Ti2Cl3I3 in No. 6, +2.25% axial strain along [010] at fixed cross-section by PBE+D3(BJ) → maximum site-projected spin moment 0.000 μB, E(ε) − E(0) 2.164 meV per atom, applied uniaxial stress (σ > 0 for tension) 1.258 GPa
Cd2SSe in No. 115, -2% axial strain in the [100] direction by DFT (PBE) → cell volume per atom 27.7 Å^3/atom
Ba4Zr3SnO12 in No. 123, (001)-plane biaxial strain: -2% by vdW-DF-cx → computed energy band gap 2.80 eV
InGaO3 in No. 161, (11-20)-plane biaxial strain: +0.8% by r2SCAN meta-GGA → strain along the (11-20) plane normal -0.629 %